Calculated properties

clean (110) facet of W, reaction MoF6 → MoF5* + F* at a full inhibitor layer of 3-hexyne (bound by hexyne → C6H9* + ½ H2; 3.4 per nm²), less one molecule per cell,, 1.48 nm² cell, gas at 10 Pa by transition-state theory on optB88-vdW//r2SCAN+rVV10 (remark: not checked against measurements; an unconfirmed saddle; with estimated vibrations) → lg(r_net / s⁻¹) per site, competing pathways excluded, T = 250 °C 4.2, lg(r_net / s⁻¹) per site, competing pathways excluded, T = 400 °C 4.1, lg(r_net / s⁻¹) per site, competing pathways excluded, T = 550 °C 4.1
NH2/NH-terminated amorphous Si3N4 (4.3 NH2/nm², 4.3 NH/nm²), reaction N-H* + Hf(NMe2)4 → N-Hf(NMe2)3* + HNMe2 (Hf(NMe2)4 = tetrakis(dimethylamido)hafnium) at a full inhibitor layer of benzotriazole (bound by benzotriazole + NH2* → C6H4N3* + NH3; 3.4 per nm²), 1.16 nm² cell, gas at 10 Pa by transition-state theory on r2SCAN+rVV10 (remark: not checked against measurements; from a constrained structure, not a true saddle; its edge-sharing tetrahedra may be unusually reactive; one patch of a glass that a learned potential made; the final products' energy is unknown; the slab has a lower form; with estimated vibrations) → lg(r_net / s⁻¹) per site, competing pathways excluded, T = 150 °C -46.2, lg(r_net / s⁻¹) per site, competing pathways excluded, T = 250 °C -38.6, lg(r_net / s⁻¹) per site, competing pathways excluded, T = 350 °C -33.5
amorphous WO3, OH coverage 4.1 nm⁻² (native WOx model), reaction [C2H5O]* + MoO2Cl2 → Cl* + [C2H5O]MoO2Cl at a full inhibitor layer of ethanol (bound by EtOH + OH* → C2H5O* + H2O; 3.4 per nm²), less one molecule per cell,, 1.46 nm² cell, gas at 10 Pa by transition-state theory on ωB97M-V//r2SCAN+rVV10 (remark: not checked against measurements; from a constrained structure, not a true saddle; one patch of a glass that a learned potential made; the true top may be higher; with estimated vibrations) → lg(r_net / s⁻¹) per site, competing pathways excluded, T = 250 °C -3.2, lg(r_net / s⁻¹) per site, competing pathways excluded, T = 400 °C -2.7, lg(r_net / s⁻¹) per site, competing pathways excluded, T = 550 °C -2.3
2×1-reconstructed Si(100) with both atoms of each dimer terminated by one H apiece, reaction Si-H* + PH2(tBu) → Si-PH(tBu)* + H2 (PH2(tBu) = (tert-butyl)phosphine), 1.18 nm² cell, gas at 10 Pa by transition-state theory on ωB97M-V//r2SCAN+rVV10 (remark: r2SCAN+rVV10 missed its lab check on sticking probabilities; with estimated vibrations) → lg(r_net / s⁻¹) per site, competing pathways excluded, T = 150 °C -22.3, lg(r_net / s⁻¹) per site, competing pathways excluded, T = 250 °C -18.1, lg(r_net / s⁻¹) per site, competing pathways excluded, T = 350 °C -15.1, lg(r_net / s⁻¹) per site, competing pathways excluded, T = 450 °C -13.0
H/O/TiN(111) with a full O layer on the next-layer N sites and an H:O ratio of 1:3, H sitting on O, reaction O-H* + Mo(NMe2)4 → O-Mo(NMe2)3* + HNMe2 (Mo(NMe2)4 = tetrakis(dimethylamido)molybdenum), 0.93 nm² cell, gas at 10 Pa by transition-state theory on optB88-vdW//r2SCAN+rVV10 (remark: r2SCAN+rVV10 missed its lab check on sticking probabilities; a lower, reacted state exists; from a constrained structure, not a true saddle; with estimated vibrations) → lg(r_net / s⁻¹) per site, competing pathways excluded, T = 150 °C 4.2, lg(r_net / s⁻¹) per site, competing pathways excluded, T = 250 °C 4.1, lg(r_net / s⁻¹) per site, competing pathways excluded, T = 350 °C 4.1, lg(r_net / s⁻¹) per site, competing pathways excluded, T = 450 °C 3.6
clean (110) facet of Mo, reaction Ru(tmm)(CO)3 → Ru(tmm)(CO)2* + CO* (Ru(tmm)(CO)3 = tricarbonyl(trimethylenemethane)ruthenium) at a full inhibitor layer of trimethoxy(propyl)silane (bound by Si(nPr)(OMe)3 → SiC5H13O2* + CH2O* + ½ H2; 2.0 per nm²), less one molecule per cell,, 1.54 nm² cell, gas at 10 Pa by transition-state theory on r2SCAN+rVV10 (remark: not checked against measurements; the inhibitors move aside, over an unknown barrier; the product can fall back, so it assumes a further step that takes 1 s; with estimated vibrations) → lg(r_net / s⁻¹) per site, competing pathways excluded, T = 150 °C -8.6, lg(r_net / s⁻¹) per site, competing pathways excluded, T = 250 °C -6.9, lg(r_net / s⁻¹) per site, competing pathways excluded, T = 350 °C -5.8
clean (001) surface of C54-type TiSi2, reaction [C4H9O3P]H* + HfCl4 → [C4H9O3P]HfCl3* + HCl at a full inhibitor layer of butylphosphonic acid (bound by BuPO3H2 → PC4H10O3* + H*; 3.8 per nm²), 1.57 nm² cell, gas at 10 Pa by transition-state theory on r2SCAN+rVV10 (remark: not checked against measurements; a chelated product may be lower; the slab has a lower form; with estimated vibrations) → lg(r_net / s⁻¹) per site, competing pathways excluded, T = 150 °C 4.1, lg(r_net / s⁻¹) per site, competing pathways excluded, T = 250 °C 4.1, lg(r_net / s⁻¹) per site, competing pathways excluded, T = 350 °C 4.0
clean (111) facet of Cu, reaction HfCp(NMe2)3 → Hf(C5H5)(NMe2)2* + NMe2* (HfCp(NMe2)3 = (cyclopentadienyl)tris(dimethylamido)hafnium) at a full inhibitor layer of trichloro(propyl)silane (bound by Si(nPr)Cl3 → SiC3H7Cl2* + Cl*; 2.0 per nm²), 1.48 nm² cell, gas at 10 Pa by transition-state theory on rev-vdW-DF2//r2SCAN+rVV10 (remark: not checked against measurements; a product has no bond to the surface, and might desorb; an unconfirmed saddle; other bonds change too; the inhibitors move aside, over an unknown barrier; the product can fall back, so it assumes a further step that takes 1 s; with estimated vibrations) → lg(r_net / s⁻¹) per site, competing pathways excluded, T = 150 °C -16.8, lg(r_net / s⁻¹) per site, competing pathways excluded, T = 250 °C -16.0, lg(r_net / s⁻¹) per site, competing pathways excluded, T = 350 °C -16.2
bare Ru(0001), reaction [C4H9S]* + Hf(OtBu)4 → OtBu* + [C4H9S]Hf(OtBu)3 (Hf(OtBu)4 = tetrakis(tert-butoxo)hafnium) at a full inhibitor layer of butanethiol (bound by BuSH → C4H9S* + ½ H2; 5.7 per nm²), less one molecule per cell,, 1.57 nm² cell, gas at 10 Pa by transition-state theory on optB88-vdW//r2SCAN+rVV10 (remark: not checked against measurements; a surface atom is drawn up, over an unknown barrier; an inhibitor lifts off the surface, over an unknown barrier; from a constrained structure, not a true saddle; the final products' energy is unknown; with estimated vibrations) → lg(r_net / s⁻¹) per site, competing pathways excluded, T = 150 °C -65.1, lg(r_net / s⁻¹) per site, competing pathways excluded, T = 250 °C -53.6, lg(r_net / s⁻¹) per site, competing pathways excluded, T = 350 °C -45.9
methylated amorphous SiO2 with 2.8 Si-CH3/nm² and 1.4 OH/nm² (model of SiOCH), reaction O-[C3H9Si]* + Hf(NMe2)4 → O-Hf(NMe2)3* + [C3H9Si]NMe2 (Hf(NMe2)4 = tetrakis(dimethylamido)hafnium) at a full inhibitor layer of (dimethylamino)trimethylsilane (bound by SiMe3(NMe2) + H* → SiC3H9* + C2H7N; 0.7 per nm²), 1.45 nm² cell, gas at 10 Pa by transition-state theory on optB88-vdW//r2SCAN+rVV10 (remark: not checked against measurements; an unconfirmed saddle; one patch of a glass that a learned potential made; the slab may have a lower form; with estimated vibrations) → lg(r_net / s⁻¹) per site, competing pathways excluded, T = 150 °C -11.5, lg(r_net / s⁻¹) per site, competing pathways excluded, T = 250 °C -10.4, lg(r_net / s⁻¹) per site, competing pathways excluded, T = 350 °C -9.5
hydroxylated (-111) surface of monoclinic ZrO2, with 4.5 bridging OH groups per nm², reaction HfCp2Me2 → Hf(C5H5)2Me* + Me* (HfCp2Me2 = bis(cyclopentadienyl)dimethylhafnium), 1.33 nm² cell, gas at 10 Pa by transition-state theory on r2SCAN+rVV10 (remark: this method missed its lab check on sticking probabilities; a lower path may exist; includes a rearrangement of the surface; the product can fall back, so it assumes a further step that takes 1 s; with estimated vibrations) → lg(r_net / s⁻¹) per site, competing pathways excluded, T = 150 °C -0.6, lg(r_net / s⁻¹) per site, competing pathways excluded, T = 250 °C -3.4, lg(r_net / s⁻¹) per site, competing pathways excluded, T = 350 °C -5.3, lg(r_net / s⁻¹) per site, competing pathways excluded, T = 450 °C -6.7
a-Al2O3 (7.2 OH/nm²), reaction OH* + CF3C2H4SH → C3H4F3S* + H2O, 1.11 nm² cell, gas at 10 Pa by transition-state theory on ωB97M-V//r2SCAN+rVV10 (remark: r2SCAN+rVV10 missed its lab check on sticking probabilities; a lower path may exist; one patch of a glass that a learned potential made; the slab has a lower form) → lg(r_net / s⁻¹) per site, competing pathways excluded, T = 150 °C -2.8, lg(r_net / s⁻¹) per site, competing pathways excluded, T = 250 °C -2.7, lg(r_net / s⁻¹) per site, competing pathways excluded, T = 350 °C -2.5, lg(r_net / s⁻¹) per site, competing pathways excluded, T = 450 °C -2.4